Computed values

With r²SCAN on HSE06 geometries, we obtain for the ($\mathrm{F_{O}}$–$\mathrm{V_{Y}}$) defect complex in bixbyite Y$_2$O$_3$ (charge -1, spin 1/2, on the Y site with 6 O at a mean 2.28 Å, about C1 symmetry, nucleus: Y with 6 O at 2.11 to 2.40 Å, 2.4 Å from the atom with the most spin) (remark: this charge is never the stable one) an integrated spin magnetization in the atom's Voronoi volume of -0.007 electrons.
With rev-vdW-DF2, we obtain for inward diffusion of P at the Si-terminated ZrSi2(021) surface (axes c < a < b, 1.6 P atoms/nm², from its most stable site on the surface to that up to 2.58 Å deep) (remark: not checked against measurements; rough, as the saddle is mainly a motion of other atoms; the saddle leads to a state with a displaced host atom) a zero-point energy correction to the barrier of 0 eV and a frequency prefactor evaluated at 300 °C of 2.4e+12 s⁻¹.
Calculations on La on Zr's site next to W on Hf's site in HfZrO4 [Pc] (polar orthorhombic phase, Hf and Zr in alternate (001) planes, charge -1, spin 1, about C1 symmetry, nucleus: Zr with 7 O at 2.04 to 2.25 Å, 3.43 Å from the atom with the most spin) with HSE06 (remark: hardly checked against measurements for such a metal; the isotropic part lacks core polarization) yield a ⁹¹Zr anisotropic hyperfine coupling constant b (A∥ = a + 2b) of -0.32 MHz.
With r²SCAN ΔSCF on r²SCAN+rVV10 geometries, we obtain for a Cl atom (bonded to Ge) of intact adsorbed GeCl4 on bare Ir(111) (coverage 0.98 per nm²) (remark: not checked against measurements; partly dissociated, with a bond stretched by over 18%; at best metastable, as a reacted form is lower) a Cl 2p3/2 BE shift, initial-state part (adsorbate-free surface WF added, reference: Cl bonded to Ge in gas-phase GeCl$_4$) of -0.27 eV.
With r2SCAN, we obtain for polar orthorhombic (Pca21) Hf0.75Zr0.25O2 with Si on 3.12% of the cation sites (stress-free, one quasi-random Hf23Zr8SiO64 cell, single domain, axis 1 the long one and 3 along the polarization as counted from fluorite) (remark: not checked against measurements) an elastic stiffness coefficient c44 (Voigt notation) of 84 GPa, an elastic stiffness coefficient c55 (Voigt notation) of 70 GPa and an elastic stiffness coefficient c66 (Voigt notation) of 112 GPa.
Calculations on the O vacancy in monoclinic ZrO$_2$ (threefold O site, neutral, 1×10²⁰ cm⁻³, axes labelled a < b < c) with r²SCAN + T-matrix and Boltzmann transport (remark: this method missed its lab check; the change in the bonds probably reaches beyond the atoms calculated; the host's anharmonic force constants fit less well than usual; a lower structure may have been missed; this charge state may not be the stable one) yield a κ$_L$ along a at 300 K of 9.60 W/m-K, a b-axis lattice thermal conductivity κ$_{lat}$ at 300 K of 10.8 W/m-K and a lattice thermal conductivity κ$_L$ along c* at 300 K of 8.47 W/m-K.
Calculations on a Cl atom (in ClMoO2; bonded to Mo) of reacted MoO2Cl2 (split into ClHMoO3 (with OH from the slab, with no bond to the surface) and Cl (on Zn)) on hydroxylated wurtzite ZnO(10$\bar{1}$0) bearing terminal OH, bridging OH and H$_2$O at 3.0, 3.0 and 3.0 per nm² respectively (adsorbed at an areal density of 0.75/nm²) with r²SCAN on r²SCAN+rVV10 geometries (remark: other products may be lower) yield a Bader charge on Cl in the ground state of -0.51 e, a QTAIM charge of Cl in the presence of the core hole, including the hole's charge of 0.13 e and a ΔN$_{Bader}$ of the adsorbate (core-hole state minus ground state, overestimates charge transfer) of 0.22.
With RPBE//r²SCAN+rVV10, we obtain for the etch reaction ZnF2(s) + 2 THF(g) → ZnF2(THF)2(g) of ZnF$_2$ bulk phase [P42/mnm] (remark: only r2SCAN+rVV10 has a lab check's verdict) an overall reaction energy per atom removed of 0.61 eV.
Calculations on the reaction Ni(CH2CHCH2)(Cp)* → Ni(CH2CHCH2)* + (Cp)* on Ni-terminated δ-Ni2Si(100) (axes b < a < c) precovered with 1.9 CH2CHCH2 per nm² (surface cell area 1.05 nm²) with harmonic transition-state theory on rev-vdW-DF2 (remark: this method missed its lab check on clean surfaces' barriers; the layer rearranges into a higher form than its reference, and a lower one may exist; may be too fast, as any rise to the separated fragments isn't counted) yield a log10 of the reactive sticking probability at 300 °C, assuming no blocking by the layer of 0.0.
Calculations on the gas-phase formation of Re(OOH)F5 and HF from ReF6 and H2O2 by protonolysis with transition-state theory with Eckart tunneling on PBE0-D3(BJ)//ωB97X-D3(BJ) (remark: the same calculation in ωB97M-V missed its lab check on rates; strong spin-orbit coupling is left out) yield a log₁₀[k$_∞$(100 °C)/(cm³ molec⁻¹ s⁻¹)] of -22.3, a log₁₀[k$_∞$(200 °C)/(cm³ molec⁻¹ s⁻¹)] of -20.6, a log₁₀[k$_∞$(300 °C)/(cm³ molec⁻¹ s⁻¹)] of -19.4 and a log₁₀[k$_∞$(400 °C)/(cm³ molec⁻¹ s⁻¹)] of -18.6.
Calculations on Si self-diffusion along the Σ11 (113)[1-10] symmetric tilt grain boundary in diamond-cubic Si (net charge 0 e) with HSE06 (remark: not checked against measurements; not relaxed in its magnetic state) yield an energy of formation of a Si vacancy of 3.44 eV.
Calculations on an O atom (bonded to 2 In and 2 Zn at 2.00 to 2.20 Å) in non-crystalline In–Ga–Zn oxide with [In]:[Ga]:[Zn] = 5:1:3 (no defects, quench #6) with r2SCAN (remark: such values missed their lab check; a learned potential made the glass) yield a nuclear quadrupole coupling constant C_Q of ¹⁷O of 2.14 MHz and an EFG tensor asymmetry of 0.85.
With HSE06, we obtain for interstitial O at the interface between SiO$_2$ and Si$_{0.75}$Ge$_{0.25}$(001) strained to the Si lattice (1.9 Å into the amorphous SiO2 from interface 1, bonded to 1 Ge + 2 Si at charge +1, bonded to 2 Si at charge -2, Fermi level at the VBM of Si0.75Ge0.25, against O2 molecules) (remark: one site in one model; not checked against measurements) a formation energy of the 0 charge state of -4.31 eV and a formation energy of the -1 charge state of -2.13 eV.
Calculations on self-trapped holes (a peroxide at charge +2) in amorphous In-Zn oxide (In:Zn = 5:1) (on atoms within a few Å of an O site at the VBM, initial O–In bond lengths 2.16, 2.16, 2.25 and 2.49 Å) with HSE06 (relaxed in HSE06) (remark: a learned potential made the glass; not checked against measurements, and a related check on crystals missed; one site in one model) yield a defect correlation energy U_eff of -0.50 eV.
Calculations on vacancy-assisted Ti migration in W [Pm$\bar{3}$n, no. 223] (occupying the W lattice site, associated with a missing W atom) with r2SCAN (remark: not checked against measurements) yield a diffusion barrier along [100] of 3.05 eV, an upper bound on the 3D migration barrier of 3.34 eV, a highest saddle-point energy for solute jumps, relative to the most stable solute–vacancy pair of 0.84 eV and a solute–vacancy binding enthalpy at 0 K (positive when the pair is bound) of -0.03 eV.
Calculations on gaseous ZrCl2(NEtMe) (name: dichloro(ethylmethylamido)zirconium) with G0W0@ωB97X-D3(BJ)//ωB97X-D3(BJ) (remark: not checked against measurements) yield a vertical ionization energy from occupied level 19 (counted from the HOMO, degenerate levels as one) of 27.8 eV, a vertical ionization energy from occupied level 20 (counted from the HOMO, degenerate levels as one) of 36.8 eV and a vertical ionization energy from occupied level 21 (counted from the HOMO, degenerate levels as one) of 37.4 eV.
With harmonic transition-state theory on RPBE//rev-vdW-DF2, we obtain for the reaction NiI* → Ni* + I* on Ni/Si-terminated NiSi(010) (axes b < a < c) a log10(k$_f$/s⁻¹) at 200 °C of 9.6, a log10(k$_f$/s⁻¹) at 300 °C of 10.1, a log10(k$_f$/s⁻¹) at 400 °C of 10.4 and a log10 of the reverse rate coefficient in s⁻¹ per surface site at 300 °C, for unit coverages of the reacting species of 11.8.
Calculations on a Bi atom (bonded to 3 Cu of the surface) of reacted BiCl3 (split into Bi (on Cu) and 3 × Cl (on Cu)) on Cu(111) (clean surface) (adsorbed at an areal density of 1.14/nm²) with r²SCAN ΔSCF on r²SCAN+rVV10 geometries (remark: its lab check passed, but had no case like this; its calibration, in a metal, may not carry over; other products may be lower) yield a binding energy of the Bi 4f7/2 photoemission line (zero at the Fermi level, calibrated using one measured line) of 156.23 eV.
Calculations on the ($\mathrm{Mg_{Si}}$–$\mathrm{P_{Si}}$) defect complex in alpha-quartz SiO$_2$ [P3$_2$21, no. 154] (total magnetic moment 1 μB for q = +2 and 0 μB for q = +1) with HISS (remark: it has rearranged away from the named sites; such values missed their lab check) yield a photon energy of vertical emission on electron capture at charge +2, if radiative of 5.91 eV and a vertical optical ionization energy, hole to the valence band, initial charge state +2 of 3.06 eV.
With binary-encounter-Bethe (BEB) theory on G0W0 levels//ωB97X-D3(BJ), we obtain for gaseous MoO2(acac)2 (name: bis(acetylacetonato)dioxomolybdenum) (remark: not checked against measurements) a total electron-impact ionization cross section at 70 eV of 38.7 Å², a total electron-impact ionization cross section at 100 eV of 38.6 Å², a total electron-impact ionization cross section at 200 eV of 31.8 Å², a total electron-impact ionization cross section at 500 eV of 19.2 Å² and a total electron-impact ionization cross section at 1000 eV of 11.8 Å².
Calculations on Co on Al's site in α-Al2O3 [R-3c] (charge -1, spin 3/2, about C3 symmetry, nucleus: Al with 6 O at 1.81 to 1.98 Å, 3.57 Å from the atom with the most spin, mean of 3 alike) with PBEsol on HSE06 geometries (remark: the isotropic part lacks core polarization) yield a ²⁷Al isotropic hyperfine coupling constant of 0.92 MHz and a ²⁷Al dipolar hyperfine coupling b (A$_∥$ = a$_{iso}$ + 2b) of 0.43 MHz.
With ωB97M-V/SMD//B3LYP-D4 with 12 explicit outer waters, we obtain for the formation of [Ce(C$_2$H$_3$O$_2$)$_3$(H$_2$O)$_4$] and 2 H$_2$O from [Ce(C$_2$H$_3$O$_2$)$_2$(H$_2$O)$_6$]⁺ and C$_2$H$_3$O$_2$⁻ in aqueous solution (ligand, in any protonation state: acetate) (remark: this method missed its lab check; the method's mean absolute error on like measurements is 2.5 log units) a log K for binding at 25 °C of 0.9 and a Δ$_r$G⦵(25 °C) of -5.0 kJ mol⁻¹.
With DD-r²SCAN, we obtain for the ($\mathrm{La_{Hf}}$–$\mathrm{Nb_{Hf}}$) defect complex in monoclinic HfO$_2$ (ground-state configuration in each charge state) (remark: the supercell may bias an open shell's anisotropy; not checked against measurements) a P$_{min}$ (q = +1, E$_F$ at VBM), lowest principal value of the elastic dipole tensor P$_{ij}$ (P > 0 for expansion) of 6.4 eV, an intermediate principal value of the elastic dipole tensor (positive = expansive) for charge state +1, Fermi level at the VBM of 15.5 eV and a maximum principal elastic dipole, charge +1, E$_F$ − E$_{VBM}$ = 0 (positive for expansion) of 23.4 eV.
With LAK on r²SCAN geometries, we obtain for a Zn atom (bonded to 3 O; 2.13 Å from the defect) at an O vacancy holding two H (charge +2; as one H on metal and a hydroxyl; the missing O was bonded to 4 Zn; nearest metals Zn at 1.8 Å, Zn at 1.9 Å, Zn at 2.1 Å, Zn at 2.4 Å and Zn at 3.4 Å) in amorphous Ga-Zn oxide (Ga:Zn = 1:2) (remark: such values missed their lab check; a learned potential made the glass) a ⁶⁷Zn NMR quadrupolar coupling parameter C_Q of 46.8 MHz.
With r2SCAN, we obtain for an O atom (neighbours Ga at 1.90 Å (which has 5 O), Ga at 1.94 Å (5 O), Ga at 2.07 Å (5 O), In at 2.17 Å (5 O); 2.34 Å from the defect) at an O vacancy with one H 2.9 Å away (charge 0; as H on metal; the missing O was bonded to 3 In and 1 Ga; the metals nearest to the vacant site are In at 1.8 Å, In at 2.2 Å, Ga at 2.2 Å, In at 3.4 Å and In at 3.6 Å) in a-InGaZnO$_4$ (remark: not checked against measurements; a learned potential made the glass; it may ionize in a larger cell; this form is never the stable one in HSE06) an isotropic component of the ¹⁷O hyperfine tensor of -65.3 MHz, a principal value of A(¹⁷O) with the smallest magnitude of -56.4 MHz, an intermediate-magnitude principal component of the oxygen-17 hyperfine interaction of -56.5 MHz and a principal ¹⁷O hyperfine coupling constant of largest magnitude of -82.9 MHz.
Calculations on an O atom (neighbours Ga at 1.89 Å (which has 4 O), Zn at 1.91 Å (4 O), Zn at 1.98 Å (4 O), Zn at 2.08 Å (4 O)) in amorphous oxide of Ga and Zn in the atomic ratio 1:5 (defect-free quenched configuration #2, spectral broadening 1 eV, measured ZnO peak used as the energy calibration standard) with LAK with a full core hole on r²SCAN geometries (remark: such values missed their lab check; a learned potential made the glass) yield an O K-edge absorption onset at a cross section of 0.25 Mb of 532.59 eV, a center of gravity of the O K-edge absorption from 528 to 548 eV of 538.98 eV, an oxygen K-edge absorption peak energy (1st of 3 peaks) of 535.9 eV, a position of the 2nd of 3 oxygen K-edge absorption peaks of 537.5 eV and a position of the 3rd of 3 oxygen K-edge X-ray absorption peaks of 546.1 eV.
Calculations on the ($\mathrm{Al_{Zn}}$–$\mathrm{V_{Zn}}$) defect complex in zinc-blende ZnS [F$\bar{4}$3m, no. 216] (charge -1, atom: S with 1 Al at 2.21 Å and 2 Zn at 2.31 Å, 2.2 Å from the defect) with r²SCAN ΔSCF (remark: such values missed their lab check, which had only other elements) yield a S 2p core-level shift (CLS) referenced to the ideal bulk crystal of -0.69 eV, an initial-state S 2p binding-energy shift with respect to the pristine crystal of -0.84 eV and a final-state term of the S 2p CLS (referenced to the defect-free bulk) of 0.15 eV.
Calculations on interstitial F at the C core of the 90° Shockley partial in SiC [F-43m] (Burgers vector 1/6⟨112⟩, line along ⟨110⟩, glide plane (111), core structure: glide set, with the double-period reconstruction, one defect per 12.3 Å of line) with r2SCAN (remark: this method missed its lab check in Si) yield a dislocation binding energy for a Fermi level 0.52 eV above the valence band maximum, positive if attractive of 3.12 eV and a dislocation binding energy for a Fermi level 1.72 eV above the valence band maximum, positive if attractive of 2.34 eV.
Calculations on Na segregant at the N-terminated Cu(111)/TiN(111) coincidence interface (most stable site, solute coverage 1 atom per 0.66 nm², 4:3 coincidence cell, 30° rotation, TiN strained -2.4% and -2.4%) with r2SCAN (remark: an idealized interface, with no sites tried inside the TiN; the two sides sheared, so it depends on the coverage) yield a shortest Na–N interatomic distance involving the solute of 2.22 Å, a shortest Na–Cu interatomic distance involving the solute of 2.51 Å, a shortest Na–Ti interatomic distance involving the solute of 2.93 Å, a QTAIM charge of the Na solute of 0.78 e and a Voronoi atomic volume of segregated Na of 11.7 Å³.
With rev-vdW-DF2, we obtain for (CH3)2NNH2* + O* → CH3N(CH2)NH2* + OH* on Ru(0001) predosed to 9.8 O per nm² (simulation cell of 1.02 nm² in the surface plane) (remark: this method missed its lab check on clean surfaces' barriers) an E$_a$ relative to separately adsorbed reactants of 1.24 eV and a change in transition-state energy from the clean surface, with both energies relative to the gas of 0.60 eV.
With r2SCAN, we obtain for brittle cleavage along a (10$\bar{1}$0) sheet of In solutes occupying Ga lattice sites in GaN [P6$_3$mc, no. 186] (wurtzite, 1.51 In atoms/nm² (1 per 4 primitive surface cells), charge-neutral supercell, cleaved across an interlayer spacing of 1.84 Å, both faces terminated by Ga and N) (remark: not checked against measurements) a W$_{sep}$(with In) − W$_{sep}$(pure) per In atom for rigid cleavage of -0.51 eV, a maximum traction under rigid separation of 36.5 GPa and a relative change in peak traction with respect to the pure crystal of -2.4 %.
With ωB97X-D3(BJ), we obtain for the gas-phase reaction Mo(CO)5 + SiH3NHSiH3 → MoH(N(SiH3)2)(CO)5 (second reactant: a molecular model of an imide bridge; surface modeled: silicon nitride) (remark: the path may end in a higher isomer of the product) a zero-point energy difference (products minus reactants) of -5.6 kJ mol⁻¹.